Simulation summary

[HSE06] ScPtCuAl (space group F-43m): near-Fermi-level density of states (DOS, window half-width ≈ 0.2 eV) = 0.378 states/eV per atom, average Fermi velocity = 6.892 10⁵ m/s
[HSE06] In₂NBi (space group P4/nmm): theoretical electronic band gap = 0.00 eV
[r2SCAN] Ti5Al3C (space group P63/mcm), on the lattice of Zr5Al3C: near-Fermi-level density of states (DOS, window half-width ≈ 0.4 eV) = 0.952 states/eV per atom
[PBEsol] Mn4NiC2As (space group P-6m2): compression modulus = 177 GPa
[evGW0@r2SCAN] C₇H₄BrNS (space group P2₁), under 4.5 GPa pressure: theoretical direct band gap = 3.991 eV
[GLLB-SC] Pb2GeF8 (space group C2/m): theoretical electronic band gap = 6.88 eV
[PBE0] In₇P₆Sb (space group Cm): theoretical electronic band gap = 1.47 eV
[HSE06] ScAg5 (space group C2/m), +1% biaxial strain in the (010) plane: near-Fermi-level density of states (DOS, window half-width ≈ 0.2 eV) = 0.399 states/eV per atom, E_strained − E_unstrained = 0.637 meV atom⁻¹, average in-plane stress (tensile positive) = 0.520 GPa
[PBEsol] BiSbSeTe₂ (space group C2): formation energy = -0.11 eV per atom
[mBJ] AlInS₃ (space group R3c), ε_biax = +2% in the (0001) plane: theoretical electronic band gap = 2.53 eV
[PBEsol+SOC] Sc2CrNi9 (space group P4/mmm), +1% uniaxial strain along [001]: net magnetization = 0.07 Bohr magnetons per atom
[PBEsol] Bi₅InEu₂ (space group I4/mmm) (remark: not the ground state): theoretical electronic band gap = 0.00 eV
[SevenNet-l3i5 (machine-learned potential)] Pb₄Ni (space group P3₁21): cell volume per atom = 27.1 Å3/atom
[r2SCAN] AgZn5 (space group Cmmm), +2.4% biaxial strain in the (001) plane: near-Fermi-level density of states (DOS, window half-width ≈ 0.2 eV) = 0.271 states/eV per atom, average in-plane stress (tensile positive) = 1.493 GPa
[SevenNet-0 (machine-learned potential)] Mn₄Co₃Fe₂ (space group C2/m): G_VRH = 84.92 GPa, E_Hill = 224.1 GPa, Poisson's ratio (Hill) = 0.319, vL (polycrystal) = 6.010 km s⁻¹, shear sound speed (polycrystalline) = 3.096 km s⁻¹, Debye temperature from elastic constants = 470.1 K
[PBEsol] tetragonal caesium perrhenate (space group I4₁/amd): cell volume per atom = 21.2 Å3/atom
[SG4] Ir7Pb (space group Fm-3m): theoretical electronic band gap = 0.00 eV
[MS-B86bl] Nb2SeS (space group Cm), +2% biaxial strain in the (001) plane, other dimensions held: near-Fermi-level density of states (DOS, window half-width ≈ 0.4 eV) = 0.669 states/eV per atom
[r2SCAN+rVV10] PtSe₂ (platinum(IV) selenide) (space group P6₃/mmc): density = 9.295 g/cm³, mean NN distance = 2.557 angstrom, lattice constant a = 3.600 angstrom, cell length c = 11.24 angstrom, shortest interatomic distance involving Pt = 2.557 angstrom [expt.: PtSe2 (P-3m1): density = 9.53 g/cm³]
[HSE06] Y2C3N6 (space group C2/m), +1% uniaxial strain along [010]: theoretical electronic band gap = 3.67 eV
[r2SCAN] L12-ordered CuAu₃, ε_biax = -2% in the (110) plane (remark: doubtful): near-Fermi-level density of states (DOS, window half-width ≈ 0.2 eV) = 0.290 states/eV per atom, average Fermi velocity = 9.091 10⁵ m/s
[AM05] NbTe (niobium monotelluride) (space group P6₃/mmc): compression modulus = 130 GPa
[r2SCAN+D3(BJ)] Xe (space group Fm-3m): cell volume per atom = 61.2 Å3/atom
[SevenNet-0 (machine-learned potential)] PdK₂F₃Cl (space group Amm2): compression modulus = 19 GPa